fergusonite yttrium niobate
functional: r2SCAN+rVV10
magnetic moment: 0.0 μB per atom

cubic CsCuTeSe₃ (space group P2₁3)
functional: r²SCAN
magnetic moment: 0.0 μB per atom

trigonal Ca₂PtInGaAs₃ (space group P-3m1)
functional: r2SCAN+rVV10
magnetic moment: 0.0 μB per atom

tetragonal Mn₂PtO₆ (space group P4₂/mnm)
functional: r2SCAN+U
magnetic moment: 0.0 μB per atom

monoclinic Sm₂O₂(O₂) (space group C2/m)
functional: r²SCAN
remark: 4f moments left out
magnetic moment: 0.0 μB per atom

triclinic Ti₅O₉(SO₄) (space group P-1)
functional: HSE
magnetic moment: 0.0 μB per atom

hexagonal Pt₃B₂ (space group P6₃/mmc)
functional: r²SCAN
magnetic moment: 0.0 μB per atom

hexagonal TaWC₂ (space group P-6m2)
functional: r²SCAN
remark: the magnetic order is undecided
magnetic moment: 0.1 μB per atom

orthorhombic YTi₂O₅ (space group Pmn2₁)
functional: r2SCAN+U
magnetic moment: 0.0 μB per atom

monoclinic Cs₂Hg₂CdTe₃S (space group C2/m)
functional: r²SCAN
magnetic moment: 0.0 μB per atom

tetragonal TiFeRhAl (space group P4₂/mmc)
functional: r²SCAN
magnetic moment: 0.0 μB per atom

triclinic Na₂B₁₄P₂O₄N₁₅H₃ (space group P-1)
functional: r2SCAN+rVV10
magnetic moment: 0.0 μB per atom

rhombohedral Cd₂SnTe₃ (space group R3m)
functional: r²SCAN
magnetic moment: 0.0 μB per atom

cubic Na₂Sr₂(SO₄)₃ (space group I2₁3)
functional: HSE
magnetic moment: 0.0 μB per atom

cubic Bi₅Se₈ (space group F-43m)
functional: r2SCAN+rVV10
remark: the magnetic order is undecided
magnetic moment: 0.1 μB per atom

orthorhombic Al₂SiB₂ (space group Pnma)
functional: r²SCAN
magnetic moment: 0.0 μB per atom

cubic pyrochlore bismuth pyrotitanate
functional: r2SCAN+rVV10
magnetic moment: 0.0 μB per atom

cubic KTeO₃ (space group Fm-3m)
functional: r²SCAN
magnetic moment: 0.0 μB per atom

AgZn2Al (space group Pmm2)
functional: r²SCAN
magnetic moment: 0.0 μB per atom

MgGa2GeSb4 (space group I-4)
functional: r2SCAN+rVV10
magnetic moment: 0.0 μB per atom

orthorhombic Zn₂Pt₂SnO₈ (space group Pnnm)
functional: r²SCAN
magnetic moment: 0.0 μB per atom

tetragonal ordered Mg₀.₅Cd₂.₅As₂ (space group I4₁/a)
functional: r2SCAN+rVV10
magnetic moment: 0.0 μB per atom

ScHf3Zr2CuTe2 (space group P3121)
functional: r2SCAN+rVV10
magnetic moment: 0.0 μB per atom

monoclinic Cs₄Al₂O₄(O₂) (space group C2/m)
functional: r2SCAN0
magnetic moment: 0.0 μB per atom